DFT results

crystal  symmetry  method  formation energy [eV per atom]
BaPt2Sn2  I4/mmm  PBEsol  -0.71
MgAu3  I4/mmm  r2SCAN+SOC  -0.41